Calculated properties

Within PBE0-D3(BJ)//ωB97X-D3(BJ), gaseous 4-CF3C6H4NH2 (name: 4-(trifluoromethyl)aniline) is found to have a vertical ionization potential of 8.27 eV and an adiabatic ionization energy of 7.96 eV. Within B2GP-PLYP-D3(BJ)//ωB97X-D3(BJ), gaseous CH2=C=O (name: ketene) is found to have a vertical ionization potential of 9.70 eV and an adiabatic ionization energy of 9.50 eV.